Formula, Symmetry, Case, Method, Result
Nb4Ru4CN3, P-1, -, HSE06, calculated VBM–CBM gap 0.00 eV
Ir8Fe3, C2/m, +1.12% shear strain between [001] and [010], HSE06, calculated VBM–CBM gap 0.00 eV
NbAlCN, C2/m, on the lattice of VNbCN, r²SCAN, ⟨d_NN⟩ 2.099 angstrom; average of the 6 shortest interatomic distances from the Al site 2.139 angstrom
SiSb4Te7, P-3m1, +1.2% biaxial strain in the (0001) plane, rev-vdW-DF2, mean atomic volume 31.6 Å^3/atom
C4H12Si, Pnma, at 2 GPa, rMGGAC, calculated VBM–CBM gap 7.25 eV
CdSnPbTe3, Imm2, -, PET-OMat-S (machine-learned potential), mean atomic volume 32.5 Å^3/atom
Zr3GeAs, Cmcm, -, r²SCAN, ΔE_f -0.89 eV atom⁻¹
In2IrLa, Cmcm, -, HSE06, electronic DOS in a window of about ±0.2 eV centered on the Fermi energy 0.507 states/eV per atom
PAt3, R-3, -, rev-vdW-DF2, lattice parameter along the a axis 7.178 angstrom; lattice constant c 20.21 angstrom; mass per unit volume 7.302 g/cm3
C6H14AgN4O12, P-1, +1% biaxial strain in the (001) plane, r2SCAN+D3(BJ), lattice parameter along the a axis 5.282 angstrom; lattice constant b 6.818 angstrom; lattice constant c 10.21 angstrom; mass per unit volume 2.164 g/cm3; ⟨d_NN⟩ 1.119 angstrom; shortest bond length from Ag to its first coordination sphere 2.155 angstrom
Al9NiMoTa, R3, at 5 GPa, EAM (force field), mean atomic volume 15.4 Å^3/atom
CaCuOS, P63mc, -, HSE06, calculated VBM–CBM gap 0.00 eV